Computed values

Calculations on S5Se5Sn4Ti [Cm, no. 8] with LDA yield an average volume per atom of 22.5 Å³/atom.
Calculations on the Co-Pt-Ni compound Co4PtNi8 [C2/m, no. 12] with PET-OMat-S (machine-learned potential) yield an average volume per atom of 11.2 Å³/atom.